Computed values

Formula; Symmetry; Case; Functional; Cell volume per atom [Å³ per atom]
ordered PbS0.75Se0.25; Pmmm, orthorhombic; -; PET-OMat-S (machine-learned potential); 27.8
HgKRbO2; I4mm, tetragonal; uniaxially strained by -1.2% along [001]; GGA-PBE; 24.3